Simulation summary

Calculations on Tm$_2$Te$_5$ (space group No. 63) with r2SCAN+D4 yield a cell volume per atom of 29 A^3/atom.